Computed values

Calculations on Ag substituting for Mg (site 1 of 2) in CaMg6La (P-6m2) (1 in 36) with PET-MAD-S 1.6 (machine-learned potential) yield a substitution energy of -0.24 eV. With r2SCAN+D3(BJ), we obtain for the Se3SrZr(010) surface (Pnma, No. 62) (d_slab = 7.9 Å) an ionisation energy of 5.60 eV. With PET-MAD-S 1.6 (machine-learned potential), we obtain for the gamma-HZr(101) surface (d_slab = 8.1 Å) a surface energy γ of 1.58 J m⁻². With DFT-HSE06, we obtain for the Ga2SSi(110) surface (I-42d, No. 122) (d_slab = 11.7 Å) a mean nearest-neighbor separation of 2.381 Å, a slab thickness between the outermost nuclei of 10.78 Å and a separation of the closest pair of atoms of 2.345 Å.